{"formula": "HIn2Ti6", "sg": "P-3m1, #164", "xc": "r²SCAN", "logarithmic average phonon frequency ω_log in r2SCAN [meV]": 17.6, "clean-limit London penetration depth (r2SCAN) [nm]": 111, "superconducting coherence length in the clean limit [nm]": 77, "r2SCAN superconducting gap anisotropy on the Fermi surface [%]": 56, "r2SCAN-calculated λ × mean-squared phonon energy [meV²]": 403}
{"formula": "AsNbSi", "sg": "P4/nmm, #129", "xc": "r²SCAN", "logarithmic average phonon frequency ω_log in r2SCAN [meV]": 19.9, "r2SCAN-calculated λ × mean-squared phonon energy [meV²]": 103}
{"formula": "C2GeTi3", "sg": "P6_3/mmc, #194", "xc": "r²SCAN", "logarithmic average phonon frequency ω_log in r2SCAN [meV]": 29.8, "r2SCAN-calculated λ × mean-squared phonon energy [meV²]": 482}
{"formula": "SrPtCd", "sg": "Pnma", "xc": "r²SCAN", "logarithmic average phonon frequency ω_log in r2SCAN [meV]": 9.6, "electron–phonon coupling constant times mean square phonon energy [meV²]": 26}
{"formula": "S2ScY", "sg": "R-3m, #166", "xc": "r²SCAN", "logarithmic average phonon frequency ω_log in r2SCAN [meV]": 15.5, "clean-limit London penetration depth (r2SCAN) [nm]": 42, "clean-limit coherence length (r2SCAN) [nm]": 95, "r2SCAN superconducting gap anisotropy on the Fermi surface [%]": 58, "r2SCAN-calculated λ × mean-squared phonon energy [meV²]": 276}
{"formula": "N4OTi5", "sg": "R-3m, #166", "xc": "r²SCAN", "logarithmic average phonon frequency ω_log in r2SCAN [meV]": 22.7, "London penetration depth λL in the clean limit [nm]": 49, "clean-limit coherence length (r2SCAN) [nm]": 11, "r2SCAN superconducting gap anisotropy on the Fermi surface [%]": 37, "r2SCAN-calculated λ × mean-squared phonon energy [meV²]": 1397}
{"formula": "SeTl", "sg": "R-3m, #166", "xc": "r²SCAN", "logarithmic average phonon frequency ω_log in r2SCAN [meV]": 5.7, "clean-limit London penetration depth (r2SCAN) [nm]": 106, "clean-limit coherence length (r2SCAN) [nm]": 3010, "r2SCAN-calculated λ × mean-squared phonon energy [meV²]": 39}
{"formula": "H2NaPd2", "sg": "I4/mmm, #139", "xc": "r²SCAN", "logarithmic average phonon frequency ω_log in r2SCAN [meV]": 29.6, "clean-limit London penetration depth (r2SCAN) [nm]": 49, "clean-limit coherence length (r2SCAN) [nm]": 126, "r2SCAN superconducting gap anisotropy on the Fermi surface [%]": 175, "r2SCAN-calculated λ × mean-squared phonon energy [meV²]": 1630}
{"formula": "B4Ir3Rh2Sr2", "sg": "F222, #22", "xc": "r²SCAN", "logarithmic average phonon frequency ω_log in r2SCAN [meV]": 26.4, "clean-limit London penetration depth (r2SCAN) [nm]": 80, "clean-limit coherence length (r2SCAN) [nm]": 29, "r2SCAN superconducting gap anisotropy on the Fermi surface [%]": 91, "r2SCAN-calculated λ × mean-squared phonon energy [meV²]": 1100}
{"formula": "Hg3Tl", "sg": "Pm-3m, #221", "xc": "r²SCAN", "logarithmic average phonon frequency ω_log in r2SCAN [meV]": 2.9, "clean-limit London penetration depth (r2SCAN) [nm]": 45, "clean-limit coherence length (r2SCAN) [nm]": 204, "r2SCAN superconducting gap anisotropy on the Fermi surface [%]": 18, "r2SCAN-calculated λ × mean-squared phonon energy [meV²]": 20}
{"formula": "MgHg2", "sg": "I4/mmm", "xc": "r²SCAN", "logarithmic average phonon frequency ω_log in r2SCAN [meV]": 5.1, "clean-limit London penetration depth (r2SCAN) [nm]": 36, "clean-limit coherence length (r2SCAN) [nm]": 1121, "r2SCAN superconducting gap anisotropy on the Fermi surface [%]": 57, "r2SCAN-calculated λ × mean-squared phonon energy [meV²]": 49, "thermodynamic critical magnetic field at 0 K [mT]": 6}
{"formula": "AcBIn2Ru2", "sg": "P4/mmm, #123", "xc": "r²SCAN", "logarithmic average phonon frequency ω_log in r2SCAN [meV]": 13.1, "electron–phonon coupling constant times mean square phonon energy [meV²]": 67}
{"formula": "Ag2LuY", "sg": "Fm-3m, #225", "xc": "r²SCAN", "logarithmic average phonon frequency ω_log in r2SCAN [meV]": 8.9, "electron–phonon coupling constant times mean square phonon energy [meV²]": 40}
{"formula": "B2CdLi2", "sg": "P-6m2, #187", "xc": "r²SCAN", "logarithmic average phonon frequency ω_log in r2SCAN [meV]": 30.2, "clean-limit London penetration depth (r2SCAN) [nm]": 46, "clean-limit coherence length (r2SCAN) [nm]": 252, "r2SCAN superconducting gap anisotropy on the Fermi surface [%]": 225, "r2SCAN-calculated λ × mean-squared phonon energy [meV²]": 2009, "thermodynamic critical magnetic field at 0 K [mT]": 22}
{"formula": "LiS4Ta2", "sg": "P-3m1, #164", "xc": "r²SCAN", "logarithmic average phonon frequency ω_log in r2SCAN [meV]": 15.3, "clean-limit London penetration depth (r2SCAN) [nm]": 94, "clean-limit coherence length (r2SCAN) [nm]": 88, "r2SCAN superconducting gap anisotropy on the Fermi surface [%]": 36, "r2SCAN-calculated λ × mean-squared phonon energy [meV²]": 271}
{"formula": "GaTc3Th2", "sg": "Cmcm, #63", "xc": "r²SCAN", "logarithmic average phonon frequency ω_log in r2SCAN [meV]": 11.7, "clean-limit London penetration depth (r2SCAN) [nm]": 87, "superconducting coherence length in the clean limit [nm]": 30, "r2SCAN superconducting gap anisotropy on the Fermi surface [%]": 34, "r2SCAN-calculated λ × mean-squared phonon energy [meV²]": 179}
{"formula": "L21 Au2InY", "xc": "r²SCAN", "logarithmic average phonon frequency ω_log in r2SCAN [meV]": 5.8, "clean-limit London penetration depth (r2SCAN) [nm]": 40, "clean-limit coherence length (r2SCAN) [nm]": 454, "r2SCAN superconducting gap anisotropy on the Fermi surface [%]": 43, "electron–phonon coupling constant times mean square phonon energy [meV²]": 51}
{"formula": "K7RbSnZn", "sg": "P3m1, #156", "xc": "r²SCAN", "logarithmic average phonon frequency ω_log in r2SCAN [meV]": 6.1, "r2SCAN-calculated λ × mean-squared phonon energy [meV²]": 9}
{"formula": "Ag2Pd", "sg": "I4/mmm, #139", "xc": "r²SCAN", "logarithmic average phonon frequency ω_log in r2SCAN [meV]": 11.6, "electron–phonon coupling constant times mean square phonon energy [meV²]": 24}
{"formula": "Be2CuPt", "sg": "Fm-3m, #225", "xc": "r²SCAN", "logarithmic average phonon frequency ω_log in r2SCAN [meV]": 16.6, "clean-limit London penetration depth (r2SCAN) [nm]": 27, "clean-limit coherence length (r2SCAN) [nm]": 735, "r2SCAN superconducting gap anisotropy on the Fermi surface [%]": 29, "r2SCAN-calculated λ × mean-squared phonon energy [meV²]": 430}
{"formula": "Ge3Hf3NbTc2", "sg": "Amm2, #38", "xc": "r²SCAN", "logarithmic average phonon frequency ω_log in r2SCAN [meV]": 13.6, "clean-limit London penetration depth (r2SCAN) [nm]": 94, "clean-limit coherence length (r2SCAN) [nm]": 44, "r2SCAN superconducting gap anisotropy on the Fermi surface [%]": 61, "r2SCAN-calculated λ × mean-squared phonon energy [meV²]": 198}
{"formula": "TiCu2Hg", "sg": "Fm-3m", "xc": "r²SCAN", "logarithmic average phonon frequency ω_log in r2SCAN [meV]": 7.4, "r2SCAN-calculated λ × mean-squared phonon energy [meV²]": 73, "thermodynamic critical magnetic field at 0 K [mT]": 0}
{"formula": "N3SZr4", "sg": "P6_3/mmc, #194", "xc": "r²SCAN", "logarithmic average phonon frequency ω_log in r2SCAN [meV]": 27.1, "clean-limit London penetration depth (r2SCAN) [nm]": 57, "clean-limit coherence length (r2SCAN) [nm]": 119, "r2SCAN superconducting gap anisotropy on the Fermi surface [%]": 26, "r2SCAN-calculated λ × mean-squared phonon energy [meV²]": 723}
{"formula": "As2RhRu", "sg": "Pmn2_1, #31", "xc": "r²SCAN", "logarithmic average phonon frequency ω_log in r2SCAN [meV]": 12.4, "clean-limit London penetration depth (r2SCAN) [nm]": 76, "clean-limit coherence length (r2SCAN) [nm]": 466, "r2SCAN superconducting gap anisotropy on the Fermi surface [%]": 69, "r2SCAN-calculated λ × mean-squared phonon energy [meV²]": 127}
{"formula": "AlCdZr3", "sg": "Cmmm, #65", "xc": "r²SCAN", "logarithmic average phonon frequency ω_log in r2SCAN [meV]": 11.5, "clean-limit London penetration depth (r2SCAN) [nm]": 93, "superconducting coherence length in the clean limit [nm]": 47, "r2SCAN superconducting gap anisotropy on the Fermi surface [%]": 140, "r2SCAN-calculated λ × mean-squared phonon energy [meV²]": 188}
{"formula": "H2LiPd2", "sg": "I4/mmm, #139", "xc": "r²SCAN", "logarithmic average phonon frequency ω_log in r2SCAN [meV]": 34.8, "clean-limit London penetration depth (r2SCAN) [nm]": 44, "clean-limit coherence length (r2SCAN) [nm]": 537, "r2SCAN superconducting gap anisotropy on the Fermi surface [%]": 158, "r2SCAN-calculated λ × mean-squared phonon energy [meV²]": 1841}
{"formula": "LaTh2", "sg": "I4/mmm, #139", "xc": "r²SCAN", "logarithmic average phonon frequency ω_log in r2SCAN [meV]": 7.1, "clean-limit London penetration depth (r2SCAN) [nm]": 55, "clean-limit coherence length (r2SCAN) [nm]": 23, "r2SCAN superconducting gap anisotropy on the Fermi surface [%]": 28, "r2SCAN-calculated λ × mean-squared phonon energy [meV²]": 94}
{"formula": "Ge3Hf3ReW2", "sg": "Amm2, #38", "xc": "r²SCAN", "logarithmic average phonon frequency ω_log in r2SCAN [meV]": 12.7, "clean-limit London penetration depth (r2SCAN) [nm]": 108, "superconducting coherence length in the clean limit [nm]": 14, "r2SCAN superconducting gap anisotropy on the Fermi surface [%]": 61, "r2SCAN-calculated λ × mean-squared phonon energy [meV²]": 226}
{"formula": "GaNb8Ti", "sg": "R3m, #160", "xc": "r²SCAN", "logarithmic average phonon frequency ω_log in r2SCAN [meV]": 14.1, "clean-limit London penetration depth (r2SCAN) [nm]": 89, "clean-limit coherence length (r2SCAN) [nm]": 14, "r2SCAN superconducting gap anisotropy on the Fermi surface [%]": 18, "r2SCAN-calculated λ × mean-squared phonon energy [meV²]": 310, "depairing current density Jd of the defect-free crystal [MA/cm²]": 91}
{"formula": "CaF2-type Ga2Pt", "xc": "r²SCAN", "logarithmic average phonon frequency ω_log in r2SCAN [meV]": 8.9, "clean-limit London penetration depth (r2SCAN) [nm]": 30, "clean-limit coherence length (r2SCAN) [nm]": 415, "r2SCAN superconducting gap anisotropy on the Fermi surface [%]": 20, "r2SCAN-calculated λ × mean-squared phonon energy [meV²]": 118, "thermodynamic critical magnetic field at 0 K [mT]": 20}
{"formula": "ordered Zr0.5Ti0.5Tc", "sg": "Fm-3m, #225", "xc": "r²SCAN", "logarithmic average phonon frequency ω_log in r2SCAN [meV]": 19.8, "clean-limit London penetration depth (r2SCAN) [nm]": 34, "clean-limit coherence length (r2SCAN) [nm]": 687, "r2SCAN-calculated λ × mean-squared phonon energy [meV²]": 215, "depairing current density Jd of the defect-free crystal [MA/cm²]": 13}
{"formula": "CaPdSi3", "sg": "Cmm2, #35", "xc": "r²SCAN", "logarithmic average phonon frequency ω_log in r2SCAN [meV]": 17.8, "clean-limit London penetration depth (r2SCAN) [nm]": 59, "clean-limit coherence length (r2SCAN) [nm]": 374, "r2SCAN superconducting gap anisotropy on the Fermi surface [%]": 92, "r2SCAN-calculated λ × mean-squared phonon energy [meV²]": 276}